Calculated properties

r2SCAN run on AgGeF3 [R3m, rhombohedral] finished: volumetric mass density = 4.65 g/cm^3, energy relative to competing phases = 76 meV atom⁻¹, crystal binding energy relative to isolated atoms = 3.75 eV per atom
r2SCAN run on Ni2AlZr2N5 [P3m1] finished: volumetric mass density = 5.04 g/cm^3, energy relative to competing phases = 306 meV atom⁻¹, crystal binding energy relative to isolated atoms = 5.69 eV per atom
r2SCAN run on BaMnZn2GeAs [Cmcm, orthorhombic] finished: elastic shear modulus = 31 GPa, E = 78 GPa
r2SCAN run on Ca2NiCoN2 [P42/mcm, tetragonal] finished: volumetric mass density = 4.25 g/cm^3, energy relative to competing phases = 13 meV atom⁻¹, crystal binding energy relative to isolated atoms = 4.58 eV per atom, DOS(E_F) = 0.28 per eV per atom
PBEsol+DMFT at 600 K with a fixed double counting, paramagnetic run on Y8CrCo15 [R-3m, rhombohedral], double counting: fixed, bands: pbesol, kelvin: 600 finished: DMFT gap in the paramagnetic phase = 0.0 eV, long-time local moment from DMFT = 2.94 μB, DMFT instantaneous local magnetic moment = 3.37 μB
r2SCAN run on Zn3TeO6 [C2/c, monoclinic] finished: ΔH_f = -1.47 eV per atom
AFQMC on cohesion (with the RPA's size correction) run on NaMoAsS [R3m] finished: E_coh (AFQMC) = 4.25 eV per atom, proportion of the cohesion energy arising from correlation effects = 76 %
r2SCAN+rVV10 run on Cu2TeS [P-4m2] finished: ΔH_f = -0.18 eV per atom